DFT results

| Crystal | Space group | Case | Method | Remark | Result |
|---|---|---|---|---|---|
| Sc4CdMgO8 | F-43m | - | r2SCAN+rVV10 | doubtful: it includes the strain energy of another functional's geometry | formation energy from the elements -3.41 eV/atom |
| InAg | P-6m2 | uniaxial [11-20] strain of +0.75% | PET-MAD-S 1.6 (machine-learned potential) | without LO-TO splitting | maximum zone-center phonon frequency (no LO-TO splitting) 144 cm^-1 |
| In2SeS | P-6m2 | (0001) plane strained biaxially by +3%, remaining dimensions unchanged | PET-MAD-S 1.6+D3(BJ) (machine-learned potential) | - | ΔE vs. the undeformed cell 14.30 meV per atom; average in-plane stress (σxx + σyy)/2 (tensile > 0) 2.554 GPa |
| Hf2CaBaO6 | Pm | - | RPBE | - | calculated direct gap Eg,dir 3.913 eV |